DFT results

| Formula | Symmetry | Case | Functional | Remark | Result |
|---|---|---|---|---|---|
| Rb3NiO2 | P42/mnm | without spin polarization | DFT-PBEsol | - | volume 23 Å³ per atom |
| WMoS4 | Amm2 | - | rev-vdW-DF2 | - | volume 18 Å³ per atom |
| La3TaS7 | Cmcm | +3% (001) biaxial strain, out-of-plane dimension fixed | PET-OMAD-S+D3(BJ) (machine-learned potential) | - | energy relative to the unstrained cell 14.49 meV/atom; mean in-plane stress, positive in tension 3.141 GPa |
| HfPd2NiGe2 | P-4m2 | - | DFT-PBEsol | - | formation energy -0.4 eV per atom |
| Pd3Ag2 | P4/mmm | +2% (001) biaxial strain, out-of-plane dimension fixed | DFT-HSE06 | - | density of states within about 0.2 eV of the Fermi level 0.473 states/eV per atom; energy relative to the unstrained cell 10.25 meV/atom; mean in-plane stress, positive in tension 4.900 GPa |
| Ag2HgSiS3Te | Cm | +2% biaxial strain in the (010) plane | DFT-HSE06 | - | volume 25 Å³ per atom |
| LiIrSn2O6 | R3 | at the lattice parameters of LiIrPb2O6 | DFT-HSE06 | - | computed smallest direct gap 1.199 eV |
| Pb3S2Te | C2/m | C2/m order | DFT-HSE06 | - | energy relative to the C2/c order -8.553 meV/atom |
| Ag2TeCl6 | R-3 | +1% biaxial strain in the (11-20) plane, other dimensions held | r2SCAN+D3(BJ) | - | computed smallest direct gap 2.825 eV |
| TiSe | Pnma | - | DFT-PBEsol | - | reflectance at 589 nm 47.85 %; refractive index at 589 nm 2.968; extinction coefficient at 589 nm 2.650; refractive index at 193 nm 1.939; extinction coefficient at 193 nm 2.416 |
| CsRbCaH4 | Cmcm | - | DFT-PBEsol | - | formation energy -0.4 eV per atom |
| KBiHf2O6 | R3 | - | DFT-r2SCAN | - | elastic constant C33 186.4 GPa; elastic constant C44 76.92 GPa; transverse speed of sound in a polycrystal 3.049 km/s; elastic Debye temperature 417.7 K |
| Heusler UNi2In | - | - | BEEF-vdW | - | density of states within about 0.2 eV of the Fermi level 1.731 states/eV per atom; mean Fermi velocity 1.661 10⁵ m/s |
| NbTe | P63/mmc | - | DFT-PBEsol | - | volume 23 Å³ per atom |
| Sr2PdGa3 | Fmmm | - | DFT-PBEsol | - | volume 24 Å³ per atom |
| Ru3Pt2PdNi6 | Pmm2 | - | DFT-HSE06 | - | density of states within about 0.4 eV of the Fermi level 0.979 states/eV per atom |
| AgGaSe2O8 | C2/m | uniaxial [001] strain of +2.4% | DFT-HSE06 | - | volume 14 Å³ per atom |
| MoAu5 | P2/m | - | HISS | - | net magnetic moment 0.0 μB per atom |
| Cu2CdSnTe4 | Aem2 | - | r2SCAN+SOC | doubtful: it includes the strain energy of another functional's geometry | formation energy -0.2 eV per atom |
| Tl2SCl4Br2 | I4/mmm | - | HLE16 | - | mean electron effective mass 1.02 electron masses |
| NaMnPO5 | P-1 | under +4.5% shear between [001] and [010] | DFT-r2SCAN | doubtful | mean electron effective mass 2.13 electron masses |
| Pb2AlNbO6 | Fm-3m | - | DFT-PBEsol | - | lowest optical phonon at the zone centre (negative if imaginary) 18.31 cm⁻¹; mean electronic relative permittivity 6.873; long-wavelength refractive index (mean over directions) 2.622; birefringence (extraordinary less ordinary index) 0.000 |
| Al4GaN5 | I-4m2 | - | HSE12 | - | computed smallest direct gap 5.014 eV |
| Ge4SiC | P3m1 | - | DFT-PBEsol | - | formation energy 0.4 eV per atom |